Simulation summary

At the r2SCAN+rVV10 level, Cu2TiSe3 in P21/m shows an elastic modulus c46 of 13.9 GPa. At the r2SCAN meta-GGA level, Y2ZnGa in Fm-3m shows an elastic modulus c11 of 108 GPa, an elastic modulus c12 of 50.4 GPa and an elastic modulus c44 of 59.7 GPa.